crystal	symmetry	system	theory	result
Lu-Ga-Sn compound LuGaSn	Imma, orthorhombic	at 4.5 GPa	PBE	near-Fermi-level density of states (DOS, window half-width ≈ 0.2 eV) 0.437 states/eV per atom
RuRhNi	P3m1	-	PBE	theoretical Eg 0.00 eV
Ge2N2O	Cmc21, orthorhombic	fixed Ti2N2O cell	HSE06	theoretical direct band gap 2.735 eV
Ni-Ag-Cu-Pd compound Ni3Ag2Cu3Pd4	P3m1, trigonal	-	vdW-DF-C09	largest atomic spin magnetic moment 0.742 μ_B